Calculated properties

RuSi (Pm$\bar{3}$m) (in compression along [110], other stresses relaxed) was studied in DFT-r2SCAN (remark: not checked against measurements; run without spin, though a magnetic state lies lower at the highest stress; approximate; only a few wavevectors were tested), where its true stress at the first instability (by a soft phonon) equals 30.5 GPa and its engineering compressive strain at the first instability equals 8.1 %.